Simulation summary

We ran DFT-HSE06 on Cu2 Hf1 Rb2 Te4 (space group P42/mcm, #132) and found that its calculated direct gap Eg^dir is 2.32 eV. We ran DFT-r2SCAN on the (0001) surface plane of B2 O4 Zn1 (space group R-3, #148) and found that its E_surf is 0.59 J m-2. When the (01-12) surface plane of Cs1 Hf2 P1 Te2 (space group P-3m1, #164) is calculated with r2SCAN+rVV10, the work function Φ is 2.82 eV. We ran DFT-HSE06 on As5 Ga2 In4 Sb1 (space group Pmm2, #25) and found that its calculated direct gap Eg^dir is 0.34 eV and its calculated band gap with SOC is 0.23 eV. We ran DFT-r2SCAN on Na5Cu5O6F2 (space group P21/m) and found that its atomic volume is 11.6 Å3/atom. We ran DFT-r2SCAN on Cu1 Ru1 Y2 (space group Fm-3m, #225) and found that its calculated bandgap is 0.00 eV. We ran r2SCAN+rVV10 on Cd1 Pb1 S2 (space group R-3m, #166) and found that its D_calc is 6.94 g/cm^3, its energy above the lowest-energy combination of other phases is 34 meV per atom and its cohesion energy is 3.34 eV per atom. We ran DFT-r2SCAN on C5 Nb3 Sc3 (space group Cm, #8) and found that its formation enthalpy is -0.76 eV per atom. When Bi1 In1 S6 Y2 (space group Ibca, #73) is calculated with DFT-r2SCAN, the atomic volume is 25.6 Å3/atom. When B3 In1 Ir6 Sn2 (space group Pmma, #51) is calculated with DFT-r2SCAN, the D_calc is 15.02 g/cm^3, the energy above the lowest-energy combination of other phases is 247 meV per atom, the cohesion energy is 5.87 eV per atom and the total DOS at the Fermi energy is 0.34 per eV per atom. We ran DFT-r2SCAN on Ti2V2GaAlC2 (space group P-6m2) and found that its formation enthalpy is -0.71 eV per atom. We ran DFT-r2SCAN on LaIr2B2 (space group Fddd) and found that its D_calc is 11.80 g/cm^3, its energy above the lowest-energy combination of other phases is -63 meV per atom, its cohesion energy is 6.96 eV per atom and its total DOS at the Fermi energy is 0.41 per eV per atom. When the (041) surface of Ni2PtAl3 (space group Cmmm) (no spin) is calculated with DFT-r2SCAN, the E_surf is 1.84 J m-2. When C4 Mo1 Ti2 W1 (space group P63mc, #186) is calculated with DFT-r2SCAN, the elastic shear modulus is 233 GPa and the Young's modulus is 563 GPa. We ran r2SCAN+rVV10 on orthorhombic CoSe2 and found that its bulk elastic modulus is 105 GPa. When the (211) surface plane of Ag5 Bi4 S5 Se4 (space group I4/mmm, #139) is calculated with r2SCAN+rVV10, the E_surf is 0.50 J m-2. We ran r2SCAN+rVV10 on Cr1 Rb4 Se4 (space group P42/nmc, #137) and found that its D_calc is 3.71 g/cm^3, its energy above the lowest-energy combination of other phases is 3 meV per atom and its cohesion energy is 3.15 eV per atom. When Ge3 Se4 Sn1 (space group Pm, #6) is calculated with r2SCAN+rVV10, the D_calc is 5.52 g/cm^3, the energy above the lowest-energy combination of other phases is 31 meV per atom and the cohesion energy is 3.56 eV per atom. We ran DFT-r2SCAN on the (0001) surface of CoNi2 (space group P63/mmc) and found that its r2SCAN molecular adsorption energy of H2S is -0.48 eV. When TlIn30TcO32 (space group P4mm) is calculated with DFT-r2SCAN, the elastic shear modulus is 27 GPa and the Young's modulus is 74 GPa. When Cu in dilute solid solution in ReB2-type WB2 is calculated with DFT-r2SCAN, the solution energy of Cu is 2.56 eV, the ΔH_sol(Cu) at saturation is 2.56 eV, the relaxation volume of the Cu solute is -2.1 Å3 and the heat of solution at saturation minus that from the element is 0.00 eV. When the (0001) surface plane of Pt6 Sn1 Ti1 (space group R-3m, #166) (slab: large) is calculated with RPBE, the RPBE-calculated hydrogen adsorption energy ΔE_H* is -0.24 eV, the RPBE adsorption energy of CO is -1.00 eV and the relative adsorption energy Ead(H) − Ead(CO) at the RPBE level is 0.77 eV. When Rb2Ba3RhTa3O13 (space group Cmcm) is calculated with r2SCAN+rVV10, the net spin moment is 0.00 μB/atom. When B4 C17 Ti14 W4 (space group R-3m, #166) is calculated with DFT-r2SCAN, the atomic volume is 9.9 Å3/atom.